{"formula": "α-cristobalite SiO2(101) with 4.9 single silanols per nm²", "case": "reaction O-InMe2* + glycol → O-InMe(OCH2CH2OH)* + CH4 (co-reactant's ligand exchange; following O-H* + InMe3 → O-InMe2* + CH4; the grafted In is bonded to one O and one OH of the surface), 1.63 nm² cell", "xc": "HSE06-D3(BJ)//r2SCAN+rVV10", "remark": "r2SCAN+rVV10 missed its lab check on barriers", "activation barrier (from the adsorbed state) [eV]": 1.23, "transition-state energy (relative to the separated reactants) [eV]": 0.09, "reverse barrier (from the adsorbed products) [eV]": 1.19}
{"formula": "clean Ge(100)-p(2×2) with buckled dimers", "case": "reaction AlCl3 → AlCl2* + Cl* (dissociative adsorption), 1.28 nm² surface cell", "xc": "RPBE//r2SCAN+rVV10", "remark": "r2SCAN+rVV10 missed its lab check on barriers; the saddle may be that of another motion", "activation barrier (from the adsorbed state) [eV]": 0.43, "transition-state energy (relative to the separated reactants) [eV]": -0.43, "reverse barrier [eV]": -0.12, "overall barrier (largest rise from any state to a later one) [eV]": 0.55}